{"formula": "ZnO (zinc(II) oxide)", "case": "Pd substitutional on Zn, charge +2, spin 1, about C3v symmetry, nucleus: O with 4 Zn at 1.94 to 1.98 Å, 4.97 Å from the atom with the most spin, mean of 6 alike", "xc": "HSE", "¹⁷O isotropic hyperfine coupling constant [MHz]": -1.34, "anisotropic ¹⁷O hyperfine coupling constant b (A∥ = a + 2b) [MHz]": -1.15, "¹⁷O NQCC [MHz]": -0.39, "EFG asymmetry parameter η": 0.32, "net unpaired spin inside the atomic Voronoi polyhedron [electrons]": 0.012, "p contribution to the site's PAW-sphere spin magnetisation [electrons]": 0.011}